| compound | space group | system | method | remark | binding energy to the dislocation (positive = attractive) for a mid-gap Fermi level, charge state 0 at the core and +1 in the bulk [eV] |
|---|---|---|---|---|---|
| silicon (Si) | Fd-3m | B interstitial at the 90° Shockley partial dislocation, Burgers vector 1/6⟨112⟩, line along ⟨110⟩, glide plane (111), core structure: glide set, with the single-period reconstruction, one defect per 15.4 Å of line | dielectric-dependent r2SCAN hybrid on r2SCAN geometries | the same calculation in r2SCAN missed its lab check | 2.20 |